First-principles data

- MgZn4O5 in R3m: DFT (PBE) unit-cell parameter a 3.267 Å, c-axis length 39.90 Å, mass density 4.941 g/cm3, average nearest-neighbour interatomic distance 1.996 Å, distance from oxygen to the closest atom in its first coordination shell 1.985 Å, maximum first-shell O–neighbour separation r_max 2.007 Å
- K3Cu3As2 in R-3m, -3% biaxial strain in the (0001) plane: DFT (r2SCAN) unit-cell parameter a 5.571 Å, c-axis length 21.00 Å, mass density 4.040 g/cm3, average nearest-neighbour interatomic distance 2.719 Å, distance from potassium to the closest atom in its first coordination shell 3.223 Å, maximum first-shell K–neighbour separation r_max 3.852 Å
- epsilon-iron monosilicide in P213, -3% uniaxial strain along [111]: DFT (PBEsol) unit-cell parameter a 4.383 Å, mass density 6.625 g/cm3, average nearest-neighbour interatomic distance 2.252 Å, distance from iron to the closest atom in its first coordination shell 2.213 Å, maximum first-shell Fe–neighbour separation r_max 2.728 Å, mean lateral strain ε_lat 0.711 % [experiment: unstrained FeSi (B20, P213): a = 4.489 Å (298 K); unstrained FeSi (P213): density = 6.16 g/cm³ (X-ray)]
- CoPt in Pm-3m: DFT (PBEsol) unit-cell parameter a 2.967 Å, mass density 16.15 g/cm3, average nearest-neighbour interatomic distance 2.570 Å, closest interatomic contact involving platinum 2.570 Å [experiment: CoPt (phase not stated): density = 15.7 g/cm³ (X-ray density)]
- HfZrNb2O8 in P2/m, -0.8% uniaxial strain along [001]: DFT (PBE) unit-cell parameter a 6.202 Å, lattice parameter b 3.578 Å, c-axis length 6.144 Å, mass density 7.536 g/cm3, average nearest-neighbour interatomic distance 2.168 Å, distance from niobium to the closest atom in its first coordination shell 2.155 Å
- Pb4SnSe5 in I4/mmm, +1.2% biaxial strain in the (001) plane: DFT (PBEsol) unit-cell parameter a 4.343 Å, c-axis length 30.33 Å, mass density 7.791 g/cm3, average nearest-neighbour interatomic distance 3.016 Å, distance from tin to the closest atom in its first coordination shell 2.979 Å, maximum first-shell Sn–neighbour separation r_max 3.071 Å
- FeNiSSe in Pmm2, -1% biaxial strain in the (001) plane: rev-vdW-DF2 unit-cell parameter a 3.637 Å, lattice parameter b 3.651 Å, c-axis length 5.140 Å, mass density 5.487 g/cm3, average nearest-neighbour interatomic distance 2.240 Å, distance from iron to the closest atom in its first coordination shell 2.203 Å
- Hf3V2S2Se8 in P3m1, +2.4% uniaxial strain along [1-100]: PBE+D3(BJ) unit-cell parameter a 3.627 Å, c-axis length 29.17 Å, mass density 6.758 g/cm3, average nearest-neighbour interatomic distance 2.563 Å, distance from vanadium to the closest atom in its first coordination shell 2.396 Å, maximum first-shell V–neighbour separation r_max 2.569 Å
- MgSnPbBr6 in P312: DFT (PBEsol) unit-cell parameter a 7.167 Å, c-axis length 6.298 Å, mass density 4.917 g/cm3, average nearest-neighbour interatomic distance 2.760 Å, distance from lead to the closest atom in its first coordination shell 3.005 Å, maximum first-shell Pb–neighbour separation r_max 3.005 Å
- silica in Fddd, +0.5% biaxial strain in the (001) plane: DFT (PBEsol) unit-cell parameter a 4.762 Å, lattice parameter b 9.531 Å, c-axis length 14.71 Å, mass density 2.390 g/cm3, average nearest-neighbour interatomic distance 1.618 Å, distance from silicon to the closest atom in its first coordination shell 1.613 Å [experiment: unstrained SiO2 (amorphous, fused quartz): density = 2200 kg/m³, or 2.2 g/cm³ (298 K)]
- KNaMnSb in P21/m: DFT (PBE) unit-cell parameter a 6.525 Å, lattice parameter b 5.550 Å, c-axis length 7.211 Å, angle between the a and c axes of the conventional cell 97.10 degrees
- W2Mo in Fmmm, +0.75% uniaxial strain along [010]: DFT (r2SCAN) unit-cell parameter a 3.161 Å, lattice parameter b 4.509 Å, c-axis length 13.42 Å, mass density 16.10 g/cm3, average nearest-neighbour interatomic distance 2.736 Å, distance from tungsten to the closest atom in its first coordination shell 2.736 Å
- HfZr2SiO8 in I-4, at 15 GPa: DFT (PBE) unit-cell parameter a 4.895 Å, c-axis length 10.24 Å, mass density 6.998 g/cm3, average nearest-neighbour interatomic distance 1.868 Å, distance from silicon to the closest atom in its first coordination shell 1.661 Å, maximum first-shell Si–neighbour separation r_max 1.661 Å
- Sr2HfRuO6 in I4/m: DFT (PBEsol) unit-cell parameter a 5.622 Å, c-axis length 8.058 Å, mass density 7.183 g/cm3, average nearest-neighbour interatomic distance 2.108 Å
- InGaP2 in P3m1: DFT (PBE) unit-cell parameter a 4.042 Å, c-axis length 6.677 Å, mass density 4.332 g/cm3, average nearest-neighbour interatomic distance 2.437 Å
- In3Al2As2Sb3 in Imm2, -2% uniaxial strain along [001]: DFT (PBE) unit-cell parameter a 4.466 Å, lattice parameter b 4.485 Å, c-axis length 30.80 Å, mass density 4.917 g/cm3, average nearest-neighbour interatomic distance 2.667 Å, distance from indium to the closest atom in its first coordination shell 2.690 Å